Task: estimate the r²SCAN result for ZnBe2Te3 in Cc, no. 9.
Answer: density 5.27 g/cm³, energy above competing phases 10 meV/atom and cohesive energy 3.14 eV/atom

Task: estimate the r²SCAN result for Ca12OsV7O32 in P1, no. 1.
Answer: bulk modulus 92 GPa

Task: estimate the HSE result for DyBiBr6 in R3, no. 146 (remark: 4f levels left out).
Answer: calculated band gap 4.50 eV

Task: estimate the r²SCAN result for Sc3BC3 in P4/mmm, no. 123.
Answer: net magnetic moment 0.00 μB per atom